Crystal  Symmetry  Case  Method  Remark  Result
Co5AlCu  I4mm  +0.8% biaxial strain in the (001) plane  MACE-MPA-0 (machine-learned potential)  -  strain energy Es 0.244 meV per atom; avg. in-plane stress (+ = tension) 0.393 GPa
CAuClSe  Cmcm  (010) plane strained biaxially by -0.5%  SevenNet-0+D3(BJ) (machine-learned potential)  doubtful: it relaxed to a cell whose proportions differ from the given one's by over 8%  strain energy Es 0.102 meV per atom; avg. in-plane stress (+ = tension) -0.098 GPa
Nb2SnReSe8  Cm  +1.5% uniaxial strain along [010]  rev-vdW-DF2  -  strain energy Es 1.341 meV per atom; σ (uniaxial, tension positive) 1.457 GPa
PdCo7  P-6m2  (10-10) plane strained biaxially by +1%  MEAM (force field)  -  strain energy Es 2.989 meV per atom; avg. in-plane stress (+ = tension) 3.988 GPa
MnLaNP  P4/nmm  (001) plane strained biaxially by +1.5%  MACE-MPA-0 (machine-learned potential)  -  strain energy Es 4.565 meV per atom; avg. in-plane stress (+ = tension) 3.230 GPa
La2Au4Zn2AlGa  C222  +3.6% shear strain between [100] and [010]  MACE-MPA-0 (machine-learned potential)  -  strain energy Es 2.238 meV per atom; shearing stress (τ) 0.934 GPa
Sn3Pb4S7  Imm2  uniaxial [100] strain of -1.5%  r²SCAN  -  strain energy Es 1.114 meV per atom; σ (uniaxial, tension positive) -0.911 GPa
AuPtCa2  Amm2  uniaxial [100] strain of +2.4%  r²SCAN+SOC  doubtful  strain energy Es 2.018 meV per atom
WSSe  P3m1  (0001) plane strained biaxially by +0.75%  PET-OMat-S+D3(BJ) (machine-learned potential)  -  strain energy Es 1.483 meV per atom; avg. in-plane stress (+ = tension) 1.741 GPa
C4H3N3  Pc  uniaxial [001] strain of +4.5%  r²SCAN+D3(BJ)  -  strain energy Es 2.834 meV per atom; σ (uniaxial, tension positive) 1.757 GPa
MnV5B8  C2  -1.5% biaxial strain in the (100) plane  PET-OMat-S (machine-learned potential)  -  strain energy Es 8.408 meV per atom; avg. in-plane stress (+ = tension) -10.90 GPa
orthorhombic bismuth selenide  Pnma  [010], [001] shear strain component = +0.75%  PET-MAD-S 1.6 (machine-learned potential)  -  strain energy Es 0.105 meV per atom; shearing stress (τ) 0.139 GPa
Ni2Pd  P-3m1  (0001) plane strained biaxially by +1.5%  MEAM (force field)  -  strain energy Es 5.789 meV per atom; avg. in-plane stress (+ = tension) 4.737 GPa
Al2Ru  I4/mmm  biaxially strained by +1.5% in the (100) plane, cell otherwise fixed  SCAN  -  strain energy Es 7.544 meV per atom; avg. in-plane stress (+ = tension) 6.077 GPa
Al7Ti  Fm-3m  (001) plane strained biaxially by +2%  EAM (force field)  -  strain energy Es 5.104 meV per atom; avg. in-plane stress (+ = tension) 2.342 GPa
Ti2AgLi3Cs4Te8  C2  biaxially strained by +2% in the (001) plane, cell otherwise fixed  PET-OMat-S (machine-learned potential)  -  strain energy Es 2.902 meV per atom; avg. in-plane stress (+ = tension) 0.600 GPa
C40 VSi2  P6222  +1% biaxial strain in the (11-20) plane, other dimensions held  r²SCAN  doubtful  strain energy Es 3.875 meV per atom
Ir6VSc  P4/mmm  [100], [001] shear strain component = +2.25%  PET-OMat-S (machine-learned potential)  -  strain energy Es 4.930 meV per atom; shearing stress (τ) 4.748 GPa
indium sulfide (In2S3)  Cc  uniaxial [010] strain of -1.5%  MACE-MPA-0 (machine-learned potential)  -  strain energy Es 0.579 meV per atom; σ (uniaxial, tension positive) -0.450 GPa
FeNi6Ge  P4/mmm  -0.8% uniaxial strain along [001]  GGA-PBEsol  -  strain energy Es 0.393 meV per atom; σ (uniaxial, tension positive) -1.292 GPa
AlIn3GaN5  R3m  uniaxial [11-20] strain of -0.75%  r²SCAN  -  strain energy Es 0.458 meV per atom; σ (uniaxial, tension positive) -1.438 GPa
Pb6STe5  C2/m  (010) plane strained biaxially by -2%  PET-OMat-S (machine-learned potential)  -  strain energy Es 5.847 meV per atom; avg. in-plane stress (+ = tension) -1.442 GPa
SnRh2Ba  P63/mmc  biaxially strained by -3% in the (10-10) plane, cell otherwise fixed  r²SCAN  -  strain energy Es 20.26 meV per atom; avg. in-plane stress (+ = tension) -3.672 GPa
Ni2Co4Fe  R3m  biaxially strained by -1.5% in the (0001) plane, cell otherwise fixed  SevenNet-0 (machine-learned potential)  -  strain energy Es 9.513 meV per atom; avg. in-plane stress (+ = tension) -11.37 GPa
SnGeS3  -  sheet, +3% biaxial strain in its plane  GGA-PBEsol  -  strain energy Es 5.784 meV per atom; average in-plane stress (tensile positive) 0.939 N/m
Mn3Cu  Pmmn  -0.75% uniaxial strain along [001]  MACE-MPA-0 (machine-learned potential)  -  strain energy Es 0.364 meV per atom; σ (uniaxial, tension positive) -1.277 GPa
Bi3ScSb2Te9  P3m1  uniaxial [11-20] strain of +0.5%  rev-vdW-DF2  -  strain energy Es 0.120 meV per atom; σ (uniaxial, tension positive) 0.238 GPa
post-perovskite magnesium metagermanate  Cmcm  (100) plane strained biaxially by +2%  PET-OMAD-S (machine-learned potential)  -  strain energy Es 9.612 meV per atom; avg. in-plane stress (+ = tension) 7.978 GPa
V2Ti2CN3  Cmmm  +3.6% [001] uniaxial strain, lateral dimensions fixed  r²SCAN  doubtful  strain energy Es 18.93 meV per atom
Pd4TiSc3  I4/mmm  (001) plane strained biaxially by +1%  PET-MAD-S 1.6 (machine-learned potential)  -  strain energy Es 1.284 meV per atom; avg. in-plane stress (+ = tension) 1.197 GPa
MgAsP  C222  [001], [010] shear strain component = +2.25%  MACE-MPA-0 (machine-learned potential)  -  strain energy Es 0.695 meV per atom; shearing stress (τ) 0.435 GPa
AlInSe3  Cmc21  biaxially strained by +3% in the (010) plane, cell otherwise fixed  PET-OMAD-S+D3(BJ) (machine-learned potential)  -  strain energy Es 16.33 meV per atom; avg. in-plane stress (+ = tension) 3.392 GPa